Computed values

| formula | space group | case | functional | result |
|---|---|---|---|---|
| ordered Hf0.5Zr0.5N | P-6m2, #187 | - | DFT (LDA) | ΔHf -2.16 eV atom⁻¹ |
| Ti2GaC MAX phase(11-20) slab | P63/mmc, #194 | 4.6 Å thick film | r2SCAN+SOC | work function Φ 3.66 eV |